DFT results

Within rVV10, C₆H₄BCl₃N₂Se (#12) (under 1.5 GPa) is found to have a lowest zone-centre optic mode frequency (negative when imaginary) of 63.28 cm-1.
In₃Co₄Y₂ (#164) was studied in AM05, where its magnetization M equals 0.34 Bohr magnetons per atom.
C₁₀H₆S₂ (#2) (under 0.5 GPa) was studied in evGW0@r²SCAN, where its calculated E_g equals 4.59 eV.
Within TASK, Sb4GaP3As2 (Cm) (on the lattice of In4GaP3As2) is found to have an average DOS within approximately ±0.2 eV of the Fermi level of 0.183 states/eV per atom.